Computed values

Crystal  Symmetry  System  Theory  Remark  Net moment [μB per atom]
PdCrO4  I41md  (100) surface, 9.5 Å film  r²SCAN  -  0.22
CrF8Mn2Sr  Cmmm, No. 65  (100) face, 7.0 Å thick film  AM05  not the ground state  1.17
Co2RbSe2  I4/mmm, No. 139  -  r²SCAN  -  0.81
Cs2AgFeCl6  Fm-3m  -  r²SCAN  not the ground state  0.50
Cl3Np  P63/m, No. 176  (0001) face, 6.3 Å thick film  r²SCAN  -  1.00
Co2Fe2Ni2Pd  Pm, No. 6  -  GGA-PBEsol  -  1.45
MnSb2Sr  P4/nmm, No. 129  (100) face, 8.7 Å thick film  SCAN+rVV10  not the ground state  0.82
CsPrS2  R-3m, No. 166  (11-20) face, 4.2 Å thick film  TASK  -  0.50
MnIr2Al4  -  (0001) film, about 13 Å thick (on the ordered crystal's own axes), with Sn for the outermost Al  r²SCAN+SOC  -  0.48
CrSe8V3  R-3m, No. 166  -  rVV10  -  0.12
CoNi  C2/m, No. 12  (001) face, 7.5 Å thick film  GGA-PBEsol  -  1.18
CaCl6Mn  C2, No. 5  2D sheet, 2L  HISS  -  0.38